Calculated properties

- In$_3$Sc$_2$AlN$_6$ (P31m): r²SCAN conduction-band effective mass 0.24 m0
- PbCdS2 (R3m), at 4 GPa: PBE conduction-band effective mass 0.66 m0
- ordered KCl$_{0.5}$Br$_{0.5}$ (C2/m): optB88-vdW conduction-band effective mass 0.40 m0
- Na$_2$PtO$_2$ (Immm), biaxial ε$_∥$ = +1.2%, (001) plane: LDA conduction-band effective mass 0.87 m0
- KLaAsCl (R3m): PBEsol conduction-band effective mass 1.03 m0
- Li$_2$AgH$_3$ (C2/m): PBE conduction-band effective mass 0.13 m0
- calcite-type GaBO$_3$ (R$\bar{3}$c), biaxial ε$_∥$ = -1.5%, (0001) plane: PBE conduction-band effective mass 0.56 m0
- LuCu$_2$InO$_4$ (P$\bar{3}$m1): PBEsol conduction-band effective mass 0.46 m0
- ordered Hf$_{0.75}$Zr$_{0.25}$O$_2$ (P$\bar{4}$2m), -3% axial strain along [001] at fixed cross-section: PBEsol conduction-band effective mass 0.76 m0
- SrAl$_2$SnO$_6$ (R32): AM05 conduction-band effective mass 0.24 m0
- ordered Sn$_{1.5}$Ge$_{0.5}$SiN$_4$ (Pm), biaxial ε$_∥$ = +1%, (100) plane: PBE conduction-band effective mass 0.22 m0
- ZrGe$_5$N$_8$ (R$\bar{3}$m): PBEsol conduction-band effective mass 0.18 m0
- P$_2$Se$_5$ (Fdd2), +2.4% (100) biaxial strain, out-of-plane dimension fixed: optB88-vdW (remark: doubtful: the gap is so narrow that the bands may be inverted) conduction-band effective mass 0.63 m0
- YScAlN$_3$ (I4mm): PBE conduction-band effective mass 0.21 m0
- ordered Sn$_{0.2}$Si$_{0.8}$C (P3m1): optB88-vdW conduction-band effective mass 0.42 m0
- CaCd$_2$Zn$_3$O$_6$ (P3m1): PBE conduction-band effective mass 0.16 m0
- Au$_8$O$_3$S (P$\bar{4}$2m), biaxial ε$_∥$ = +1.6%, (001) plane: LDA conduction-band effective mass 0.61 m0
- RbMnSb (P4/nmm): TASK conduction-band effective mass 1.32 m0
- K$_5$CuSe$_3$ (P$\bar{6}$2m), with the lattice vectors of K$_5$NaSe$_3$: PBEsol conduction-band effective mass 0.23 m0
- anatase TiO$_2$, biaxial ε$_∥$ = -1.6%, (100) plane: mBJ conduction-band effective mass 0.83 m0; vs lab value: unstrained TiO2 (anatase, I41/amd): electron mass = 1 m_e (approximate)
- MnZrO$_3$ (R$\bar{3}$): AM05 (remark: doubtful) conduction-band effective mass 2.44 m0
- BaTi$_2$O$_5$ (C2/m), biaxial ε$_∥$ = -1.5%, (001) plane: PBE conduction-band effective mass 0.82 m0
- Lu$_2$Si$_3$O$_9$ (P6$_3$/mcm): PBE conduction-band effective mass 0.51 m0
- Mg$_2$ZnO$_3$ (P$\bar{3}$m1): LDA conduction-band effective mass 0.30 m0